When a surface W atom (bonded to 10 W, and to 2 Cl of the adsorbate; 0.1 Å above the adsorbate-free surface's top heavy atom) beside the adsorbed product of the step TiCl2* → TiCl* + Cl* (earlier: TiCl4 dissociates at its bond to Cl, then the fragment gives Cl to the face) on uncovered (110) face of tungsten (surface concentration Γ = 0.88 nm⁻²) is calculated with r2SCAN+rVV10 (remark: the product may have lower forms), the shortest W–W bond length is 2.73 Å, the longest W–W bond length is 3.16 Å and the surface–adsorbate W–Cl bond length is 2.62 Å.